Simulation summary

Ba3SiO5 (I4/mcm), P incorporated on the Si sublattice, under the most favorable growth conditions for the defect | r2SCAN with HSE06 band edges (remark: further charges may be stable) | formation energy with Fermi level in mid gap: -0.49 eV